Computed values

Compound, Space group, Case, Method, Remark, Result, experiment
ordered WTe0.25S0.75Se, Pm, -, r²SCAN+rVV10, -, cell volume per atom 20.5 Å3/atom, -
Sb2Se3 (diantimony triselenide), Pnma, "two-dimensional crystal, 2 layers", PBE+D3(BJ), -, calculated band gap 0.74 eV, bulk Sb2Se3 (Pnma): band gap = 1.2 eV (300 K)
ordered Li2Ge0.5Si0.5S3 (010), Cm, 11.8 Å film, MACE-MPA-0 (machine-learned potential), -, surface energy 0.26 J/m^2, -
CsCl-type cobalt monosilicide, -, "nickel incorporated on the cobalt sublattice, 1 in 16", DFT-r2SCAN, -, highest spin magnetic moment among all atomic sites 0.997 Bohr magnetons, -
ordered Mg0.75Zn0.25O (100), I4/mmm, 4.3 Å film, DFT (LDA), -, IP 5.18 eV, -
La2Y3LuO9, Cm, "neutral lanthanum-on-yttrium antisite (site 1 of 3), 30-atom cell, from the pure elements", DFT-PBE, -, formation energy E_f 0.34 eV, -
ordered W0.5Mo0.5O2, P-6m2, "neutral oxygen vacancy defect (next to 3 Mo), 24-atom cell", r²SCAN+rVV10, -, calculated energy gap between occupied and unoccupied states 0.158 eV, -
beta-gallium sesquioxide, -, -, WC, doubtful: it includes the strain energy of another functional's geometry, formation energy from the elements -1.87 eV per atom, formation enthalpy = -1083.5 kJ/mol (298 K)
pyrite-type platinum dibismuthide (001), Pa-3, 13.4 Å film, DFT-PBEsol, -, surface energy 0.65 J/m^2, -
ordered Na0.75Li0.25TaO3, R32, -, DFT-PBEsol, -, cell volume per atom 11.6 Å3/atom, -
AuInO2, R-3m, "neutral Au interstitial, 28-atom cell", DFT-PBEsol, -, density of states within about 0.4 eV of the Fermi energy 0.085 states/eV per atom, -
Mg3Zn2CdO6, P31m, "copper incorporated on the zinc sublattice, 1 in 6", r²SCAN+rVV10, -, net μ_spin per cell 1 Bohr magnetons; highest spin magnetic moment among all atomic sites 0.634 Bohr magnetons, -